Computed values

1. fluorinated β-phase Ga₂O₃(010) with terminal and bridging F densities of 2.9 and 8.7 per nm², surface Ga atom (bonded to 5 O and F; 2.9 Å below the adsorbate-free surface's top heavy atom) beside reacted SiMe3Cl (split into C3H9Si (on F) and Cl (on Ga)), surface coverage 0.73 nm⁻²: r2SCAN ΔSCF on r2SCAN+rVV10 geometries (remark: its lab check passed, but had no case like this; the surface is metastable, as it has a lower form; other products may be lower) Ga 2p3/2 core-level shift with respect to the substrate line 0.01 eV, initial-state contribution to the substrate-referenced gallium 2p3/2 binding-energy shift -0.15 eV, final-state component of the Ga 2p3/2 CLS (referenced to the substrate line) 0.16 eV
2. amorphous Ga-Zn-O with Ga:Zn = 5:1, O atom (neighbours Ga at 1.82 Å (which has 4 O), Ga at 1.85 Å (4 O), Ga at 1.95 Å (5 O)), pristine, quenched model 1, 1 eV broadening, energies calibrated against the measured ZnO peak: LAK with a full core hole on r2SCAN geometries (remark: such values missed their lab check; a learned potential made the glass) O K-edge absorption onset at a cross section of 0.25 Mb 533.23 eV, center of gravity of the O K-edge absorption from 528 to 548 eV 539.06 eV, O K-edge NEXAFS peak position (1st of 4) 535.0 eV, O K-edge absorption peak energy (2nd of 4 peaks) 538.6 eV, E_peak (O K-edge absorption, peak 3 of 4) 541.3 eV, 4th peak energy in O K-XANES (of 4 peaks) 546.6 eV
3. WO₂Cl₂* → WO₂Cl* + Cl* on W-precovered, Si-terminated tetragonal WSi₂(112) (18.5 W/nm²), simulation cell of 1.24 nm² in the surface plane: rev-vdW-DF2 (remark: the surface itself rearranges; the layer is metastable) stretched W-Cl bond length in the TS geometry (bond breaking) 4.35 Å, magnitude of the TS imaginary frequency with the slab atoms held fixed 17 cm-1, net Bader charge of the adsorbate at the transition state -1.91 e, change in forward activation energy on including zero-point energy -0.01 eV
4. one Ca atom on unsupported monolayer hexagonal BN containing a Stone-Wales defect, deposited from above, final relaxed position: r2SCAN+rVV10 (remark: this method missed its lab check; the atom heals the defect) z coordinate relative to the sheet's mid-plane 2.18 Å
5. glassy Al₃O₃N, reaction Al-O + HCl → Al-Cl + H-O of one molecule with one Al-O bond, one typical site, r(Al–O) = 1.76 Å, CN of attacked Al = 2 O + 2 N, CN of leaving O = 3 Al, θ(Al–O–Al) = 93°, 137° from the reacting bond: r2SCAN+rVV10 (remark: this method missed its lab check on reaction energies; a learned potential made the glass; other bonds change too; the search is unsure in glasses with a metal; the attacked bond doesn't fully break) overall reaction energy from the free gas molecule and guest-free glass to the product (negative if downhill) 1.96 eV
6. clean (1̄11) facet of m-HfO₂, etch step *OH + *OH → *O + H2O(g) (H2O forming from OH and a neighbouring OH; once the site has reacted with 2 HF), lateral cell area of 1.31 nm²: RPBE//r2SCAN+rVV10 (remark: not checked against measurements; other bonds change too; the initial surface may have a lower form; the reference surface relaxed to a lower form) ΔE to the separated products 2.08 eV, reaction energy to the separated products, at the best site found 0.88 eV
7. amorphous In-Ga-O with In:Ga = 2:1, O atom (bonded to 1 In and 2 Ga; 2.96 Å from the defect) at interstitial H (charge +1; as a hydroxyl; nearest metals Ga at 2.4 Å, In at 2.6 Å, Ga at 2.7 Å, In at 2.7 Å and Ga at 2.8 Å): r²SCAN (remark: such values missed their lab check; a learned potential made the glass) C_Q (e²qQ/h) of ¹⁷O 5.17 MHz, asymmetry parameter η of the electric field gradient tensor 0.49
8. zinc-blende GaAs (F-43m), Si migration by the interstitial mechanism, path: the lowest for long-range travel, charge 0: r²SCAN (remark: a rival form or path lies close; this method missed its lab check) energy barrier to migration with the cell volume changed hydrostatically by -1.5% 0.733 eV, energy barrier to migration with the cell volume changed hydrostatically by +1.5% 0.767 eV, lowest migration barrier over all orientations under +2% biaxial strain in the (001) plane 0.878 eV, diffusion barrier for the most favourable orientation under uniaxial [110] loading, strain -1% 0.791 eV, diffusion barrier for the most favourable orientation under uniaxial [110] loading, strain +1% 0.805 eV
9. zinc blende GaP (F4̄3m), pair made of a N-for-P substitution and a P vacancy (N_P–V_P), charge +3, Cs symmetry, local vibrational mode: the 3rd highest of 3: r²SCAN proportion of the vibrational mode's kinetic energy localised on the nitrogen of the defect 0.83, tilt of the defect N atom's oscillation direction away from ⟨111⟩ 1 deg
10. excess chlorine atom in a-Ta₄N, in one cell, at the highest saddle of the easiest endless path, with nearby atoms Ta 2.47, Ta 2.47, Ta 2.49, Ta 2.51, Ta 2.62, Ta 2.98 Å away, without zero-point energy: RPBE on rescaled r2SCAN geometries (remark: not checked against measurements; for H in metallic glasses such barriers are mostly above the measured ones; a learned potential made the glass) activation energy of permeability (per atom, from Cl₂ gas) 2.59 eV
11. glassy TiO₂, reaction Ti-O + CH3OH → Ti-OCH3 + H-O of one molecule with one Ti-O bond, one representative bond, d(Ti–O) = 1.95 Å, forming ∠Ti–O–Ti = 107° and 135°, attacked Ti bound to 6 O, leaving O to 3 Ti: PBE0-D3(BJ) on r2SCAN+rVV10 geometries (remark: a learned potential made the glass; the attacked bond doesn't fully break) calculated cell bandgap at the Γ point after the reaction 4.93 eV
12. gaseous ZnBrI, name: bromoiodozinc: binary-encounter-Bethe (BEB) theory on Hartree-Fock orbitals with an ωB97M-V threshold (remark: this method missed its lab check) peak electron-impact TICS 11.7 Å²